{"compound": "monoclinic Sn₂AgNi₃Sb", "space_group": "#8", "system": "(010) slab, 8.2 Å thick layer", "method": "PBEsol", "work function φ [eV]": 4.59}
{"compound": "FeIr5In4", "space_group": "P4/mmm", "system": "(110) surface, 8.5 Å film", "method": "HSE06", "remark": "doubtful", "work function φ [eV]": 4.60}
{"compound": "tetragonal CuAgY", "space_group": "#107", "system": "(110) slab, 5.0 Å thick layer", "method": "PBEsol", "work function φ [eV]": 3.28}
{"compound": "tetragonal AgAuZrHf", "space_group": "#99", "system": "(110) slab, 12.2 Å thick layer", "method": "SCAN+rVV10", "work function φ [eV]": 4.43}
{"compound": "rhombohedral RuI₃", "space_group": "#148", "system": "atomically thin sheet, 3-layer-thick film", "method": "LDA", "work function φ [eV]": 5.44}
{"compound": "orthorhombic Ga₂Nb₃Ti", "space_group": "#65", "system": "(100) slab, 10.7 Å thick layer", "method": "HSE06", "work function φ [eV]": 3.99}
{"compound": "Sr2Pd4As3", "space_group": "I-4m2", "system": "(100) surface, 4.3 Å film", "method": "LDA", "work function φ [eV]": 3.67}
{"compound": "Zr4ZnIn", "space_group": "C2/m", "system": "(110) surface, 7.2 Å film", "method": "r2SCAN", "work function φ [eV]": 3.87}
{"compound": "tetragonal Ti₂La₃N₆", "space_group": "#139", "system": "(101) slab, 3.9 Å thick layer", "method": "r2SCAN+SOC", "work function φ [eV]": 4.19}
{"compound": "ZrGe3", "space_group": "Cmcm", "system": "(001) surface, 7.6 Å film", "method": "HSE06", "work function φ [eV]": 4.29}
{"compound": "La3Ga2Ge4", "system": "(001) film, about 8 Å thick (on the ordered crystal's own axes)", "method": "HISS+SOC", "work function φ [eV]": 4.09}
{"compound": "orthorhombic PdLa₂As", "space_group": "#63", "system": "(110) slab, 8.1 Å thick layer", "method": "PBEsol", "work function φ [eV]": 2.49}
{"compound": "tetragonal AuNb₈", "space_group": "#139", "system": "(100) slab, 9.7 Å thick layer", "method": "optB88-vdW", "work function φ [eV]": 4.03}
{"compound": "orthorhombic ReMoS₄", "space_group": "#59", "system": "atomically thin sheet, 1-layer", "method": "r2SCAN+D3(BJ)", "work function φ [eV]": 4.56}
{"compound": "monoclinic Al₂V₅", "space_group": "#12", "system": "(100) slab, 9.1 Å thick layer", "method": "OFR2", "work function φ [eV]": 3.87}
{"compound": "trigonal Zn₂AuY₃", "space_group": "#164", "system": "(101̄0) slab, 13.0 Å thick layer", "method": "PBEsol", "work function φ [eV]": 3.45}